{"formula": "SrZn5", "sg": "P6/mmm, no. 191", "xc": "DFT-PBEsol", "ρ_calc [g/cm³]": 6.059, "average nearest-neighbor distance ⟨dNN⟩ [angstrom]": 2.664, "lattice parameter a [angstrom]": 4.256, "lattice parameter c [angstrom]": 7.243, "average distance from the Zn site to the atoms in its nearest-neighbour shell [angstrom]": 2.918, "lab value": "a = 5.549, c = 4.283 Å (D2d)"}
{"formula": "ZnSb2", "sg": "Pna2_1, no. 33", "xc": "DFT-HSE06", "ρ_calc [g/cm³]": 5.428, "average nearest-neighbor distance ⟨dNN⟩ [angstrom]": 2.657, "lattice parameter a [angstrom]": 10.64, "cell parameter along the b axis [angstrom]": 5.959, "lattice parameter c [angstrom]": 5.963, "mean Sb-site bond distance (CN = 4) [angstrom]": 2.740}
{"formula": "ordered SnS0.75Se0.25", "sg": "P4/mmm, no. 123", "xc": "DFT-r2SCAN", "ρ_calc [g/cm³]": 5.371, "average nearest-neighbor distance ⟨dNN⟩ [angstrom]": 2.899, "lattice parameter a [angstrom]": 4.137, "lattice parameter c [angstrom]": 11.74, "mean Sn-site bond distance (CN = 6) [angstrom]": 2.929}
{"formula": "Nb3CoAl3Ga2", "sg": "P-62m, no. 189", "xc": "DFT-r2SCAN", "ρ_calc [g/cm³]": 6.705, "average nearest-neighbor distance ⟨dNN⟩ [angstrom]": 2.505, "lattice parameter a [angstrom]": 6.580, "lattice parameter c [angstrom]": 3.686, "mean Ga-site bond distance (CN = 9) [angstrom]": 2.674}
{"formula": "AlTe", "sg": "P6_3/mmc, no. 194", "xc": "r2SCAN+D3(BJ)", "ρ_calc [g/cm³]": 4.401, "average nearest-neighbor distance ⟨dNN⟩ [angstrom]": 2.808, "lattice parameter a [angstrom]": 4.864, "lattice parameter c [angstrom]": 5.694, "minimum distance from Al to any other atom [angstrom]": 2.808}
{"formula": "KNa2CaH5", "sg": "Immm, no. 71", "xc": "DFT-r2SCAN", "ρ_calc [g/cm³]": 1.401, "average nearest-neighbor distance ⟨dNN⟩ [angstrom]": 2.306, "lattice parameter a [angstrom]": 4.245, "cell parameter along the b axis [angstrom]": 6.188, "lattice parameter c [angstrom]": 11.75, "mean Ca-site bond distance (CN = 6) [angstrom]": 2.197}
{"formula": "h-ScN", "xc": "DFT-r2SCAN", "ρ_calc [g/cm³]": 3.626, "average nearest-neighbor distance ⟨dNN⟩ [angstrom]": 2.150, "lattice parameter a [angstrom]": 3.723, "lattice parameter c [angstrom]": 4.499, "mean Sc-site bond distance (CN = 5) [angstrom]": 2.189, "lab value": "ScN (phase not stated): density 4.21 g/cm³ (theoretical density, cubic)"}
{"formula": "ZrHfSe2Te2", "sg": "P2/m, no. 10", "xc": "rVV10", "ρ_calc [g/cm³]": 6.545, "average nearest-neighbor distance ⟨dNN⟩ [angstrom]": 2.781, "lattice parameter a [angstrom]": 6.583, "cell parameter along the b axis [angstrom]": 3.903, "lattice parameter c [angstrom]": 6.751, "cell angle beta (conventional cell) [degrees]": 92.84}
{"formula": "CaAlLaAg", "sg": "P4mm", "xc": "DFT-r2SCAN", "ρ_calc [g/cm³]": 4.923, "average nearest-neighbor distance ⟨dNN⟩ [angstrom]": 3.202, "lattice parameter a [angstrom]": 3.685, "lattice parameter c [angstrom]": 7.793, "mean Al-site bond distance (CN = 14) [angstrom]": 3.468}
{"formula": "Hf3Pd3CuAu2In3", "sg": "Imm2", "xc": "DFT-r2SCAN", "ρ_calc [g/cm³]": 12.86, "average nearest-neighbor distance ⟨dNN⟩ [angstrom]": 2.803, "lattice parameter a [angstrom]": 4.649, "cell parameter along the b axis [angstrom]": 13.94, "lattice parameter c [angstrom]": 6.599, "Cu–neighbour distance averaged over the 8 closest atoms [angstrom]": 2.805}
{"formula": "Li3BiSe4", "sg": "Cmmm, no. 65", "xc": "DFT-PBEsol", "ρ_calc [g/cm³]": 5.562, "average nearest-neighbor distance ⟨dNN⟩ [angstrom]": 2.744, "lattice parameter a [angstrom]": 6.321, "cell parameter along the b axis [angstrom]": 11.13, "lattice parameter c [angstrom]": 4.630, "average distance from the Li site to the atoms in its nearest-neighbour shell [angstrom]": 2.757}
{"formula": "Ti3InN", "sg": "Pm-3m", "xc": "DFT-PBEsol", "ρ_calc [g/cm³]": 6.331, "average nearest-neighbor distance ⟨dNN⟩ [angstrom]": 2.247, "lattice parameter a [angstrom]": 4.150, "mean In-site bond distance (CN = 12) [angstrom]": 2.934, "lab value": "density 6.15 g/cm³ (cubic, X-ray density), a = 4.19 Å (perovskite)"}